Simulation summary

Pb2SnTiO6 [P4mm], (001) in-plane biaxial strain of -1% | PBEsol | energy relative to the unstrained cell 1.856 meV/atom | mean in-plane stress, positive in tension -2.203 GPa
beta-manganese(IV) oxide [P42/mnm], +2.25% [110] uniaxial strain | PET-OMat-S (machine-learned potential) | energy relative to the unstrained cell 5.383 meV/atom | uniaxial stress, positive in tension 7.552 GPa
hexagonal-diamond germanium [P63/mmc], (10-10) in-plane biaxial strain of -2.4% | optB86b-vdW | energy relative to the unstrained cell 12.73 meV/atom | mean in-plane stress, positive in tension -3.565 GPa
NaLaZn2Cd2P4 [Pm], +3% [010] uniaxial strain | CHGNet 0.3.0 (machine-learned potential) | energy relative to the unstrained cell 2.582 meV/atom | uniaxial stress, positive in tension 1.184 GPa
Sc5Al2N7 [R-3m], +4.5% [11-20] uniaxial strain | PBE | energy relative to the unstrained cell 21.07 meV/atom | uniaxial stress, positive in tension 13.76 GPa
magnesium dioxide [Pa-3], (110) in-plane biaxial strain of +1% | PBEsol | energy relative to the unstrained cell 1.611 meV/atom | mean in-plane stress, positive in tension 2.720 GPa
wurtzite cadmium(II) selenide, (0001) in-plane biaxial strain of +1.6% | PW91 | energy relative to the unstrained cell 3.499 meV/atom | mean in-plane stress, positive in tension 1.182 GPa
antifluorite potassium monoxide, +0.8% [111] uniaxial strain | PET-OMAD-S (machine-learned potential) | energy relative to the unstrained cell 0.084 meV/atom | uniaxial stress, positive in tension 0.156 GPa
InGa6As7 [R3m], (11-20) in-plane biaxial strain of +0.8% | PBEsol | energy relative to the unstrained cell 1.178 meV/atom | mean in-plane stress, positive in tension 1.112 GPa
LiRhAl2 [Fm-3m], +2% biaxial strain in the (001) plane, other dimensions held | PET-OMat-S (machine-learned potential) | energy relative to the unstrained cell 8.076 meV/atom | mean in-plane stress, positive in tension 4.532 GPa
ilmenite-type manganese(II) titanate, shear strain of +1.12% between the [1-100] and [11-20] directions | rigid-ion Morse (force field) | energy relative to the unstrained cell 0.399 meV/atom | shear stress 1.013 GPa
double perovskite MgLa2TiO6, -0.8% [100] uniaxial strain | PBEsol | energy relative to the unstrained cell 0.561 meV/atom | uniaxial stress, positive in tension -1.721 GPa
half-Heusler titanium cobalt antimonide [F-43m], +2.4% strain along the [110] axis, no transverse cell relaxation | PBEsol | energy relative to the unstrained cell 7.410 meV/atom | uniaxial stress, positive in tension 5.898 GPa
ZnTlGaO4 [R3m], (10-10) plane strained biaxially by +2.25%, remaining dimensions unchanged | PET-MAD-S 1.6+D3(BJ) (machine-learned potential) | energy relative to the unstrained cell 13.37 meV/atom | mean in-plane stress, positive in tension 7.455 GPa
Ge3Si7 [Imm2], +0.8% biaxial strain in the (001) plane | Tersoff (force field) | energy relative to the unstrained cell 1.202 meV/atom | mean in-plane stress, positive in tension 1.153 GPa
wurtzite AlSb [P63mc], +2.4% biaxial strain in the (11-20) plane, other dimensions held | MACE-MPA-0 (machine-learned potential) | energy relative to the unstrained cell 11.98 meV/atom | mean in-plane stress, positive in tension 2.526 GPa